Compound & System & Functional & Remark & Result \\
\hline
clean Ir(111) & Cl atom (in Cl3Mo; bonded to Mo, and to Ir of the surface; one of 2 alike) of the adsorbed product of the step MoCl4* → MoCl3* + Cl* (earlier: MoCl5 dissociates at its bond to Cl), surface coverage 0.98 nm⁻² & PBEsol ΔSCF on r2SCAN+rVV10 geometries & not checked against measurements; the product may have lower forms & Cl 2p3/2 binding energy shift relative to Cl bonded to H in gas-phase HCl (work function of the adsorbate-free surface added) -3.23 eV \\
clean Cu(111) & Cl atom (bonded to 3 Cu of the surface; one of 2 alike) of the adsorbed product of the step SiH2Cl* → SiH2* + Cl* (earlier: SiH2Cl2 dissociates at its bond to Cl), surface coverage 1.14 nm⁻² & PBEsol ΔSCF on r2SCAN+rVV10 geometries & not checked against measurements; the product may have lower forms & Cl 2p3/2 binding energy shift relative to Cl bonded to Si in gas-phase SiH₂Cl₂ (work function of the adsorbate-free surface added) -3.21 eV \\
amorphous HfO₂ surface with F at an areal density of 6.7 atoms/nm² & Cl atom (bonded to Al, and to Hf of the surface) of intact adsorbed AlMe2Cl, surface coverage 0.84 nm⁻² & r2SCAN ΔSCF on r2SCAN+rVV10 geometries & not checked against measurements; one small patch, and a learned potential made the glass; the surface is metastable, as it has a lower form & Cl 2p3/2 core-level shift vs. gas-phase dimethylaluminum chloride (Cl bonded to Al) -0.66 eV; initial-state part of the Cl 2p3/2 shift (relative to Cl bonded to Al in gaseous AlMe2Cl) 0.76 eV; final-state (screening) part of the Cl 2p3/2 shift (relative to Cl bonded to Al in gaseous AlMe2Cl) -1.42 eV \\
hydroxylated β-Ga₂O₃(010) (5.8 terminal OH/nm², 5.8 bridging OH/nm²) & Cl atom (in Cl5Si2; bonded to Si; accepting an H bond from O) of the adsorbed product of the step O-H* + Si2Cl6 → O-Si(SiCl3)Cl2* + HCl (SiCl3 = trichlorosilyl), surface coverage 0.73 nm⁻² & HSE06 ΔSCF on r2SCAN+rVV10 geometries & not checked against measurements; the product may have lower forms & Cl 2p3/2 binding energy shift relative to Cl bonded to Si in gas-phase Si₂Cl₆ -3.12 eV \\
2×1-reconstructed Si(100) slab with both atoms of every dimer singly H-terminated & Cl atom (in Cl4HMo; bonded to Mo; 2.3 Å above the adsorbate-free surface's top heavy atom; one of 3 alike) of reacted MoOCl4 (split into Cl4Mo (on H) and O (on Si)), surface coverage 0.85 nm⁻² & PBEsol ΔSCF on r2SCAN+rVV10 geometries & not checked against measurements; other products may be lower & Cl 2p3/2 binding energy shift relative to Cl bonded to Mo in gas-phase MoOCl₄ -2.07 eV \\